We ran PET-OMat-S (machine-learned potential) on NiCa2N2 (C2/m) and found that its energy of formation is -0.64 eV per atom.

We ran CAM-B3LYP on PdNiRb2Cs2Se4 (Pmm2) and found that its calculated smallest direct gap is 5.234 eV.

We ran r2SCAN-L on Fe2Ca3O5Cl2 (I4/mmm) and found that its net moment is 0.68 μB per atom.

When C4S6 (P2_1/c) (at p = 6 GPa) is calculated with OFR2, the calculated band gap is 1.05 eV.

We ran GGA-PBEsol on Ni4PtFeMn4 (P4mm) ((001)-plane biaxial strain: +0.8%) and found that its density of states within about 0.2 eV of the Fermi level is 0.856 states/eV per atom, its spin polarisation near the Fermi level is -14.78 %, its largest spin moment on one atom is 3.445 μB, its energy relative to the unstrained cell is 0.264 meV/atom and its mean in-plane stress, positive in tension is 0.929 GPa.

When Ge2Sn2Se3Te (P4mm) is calculated with PET-OMAD-S (machine-learned potential), the energy of formation is -0.29 eV per atom.

When Co2MgCa2 (Immm) (at the lattice parameters of Ca2MgRh2) is calculated with GGA-PBEsol, the net moment is 0.27 μB per atom.

We ran r2SCANh on PbHSeBr (P6_3mc) and found that its volume is 28.3 Å³ per atom.

When BAl6P6Sb (R3m) is calculated with GGA-PBEsol, the energy of formation is -0.31 eV per atom.

When V8CrMo3 (C2/m) is calculated with PBEsol+DMFT, the calculated band gap is 0.00 eV.

When SiO2 (silicon dioxide) (Cc) is calculated with WC, the mean electron mass is 1.55 electron masses. Measurements on SiO2 (amorphous) find an electron mass of 0.5 m_e (film, tunnelling effective mass, thermally grown thin oxide, Fowler-Nordheim tunnelling).

We ran rev-vdW-DF2 on SnHgSeTe (P6_3mc) and found that its onset of strong absorption (10 per μm) is 1.325 eV, its reflectance at 589 nm is 39.61 %, its refractive index at 589 nm is 3.805, its extinction coefficient at 589 nm is 1.454, its refractive index at 193 nm is 1.200 and its extinction coefficient at 193 nm is 1.825.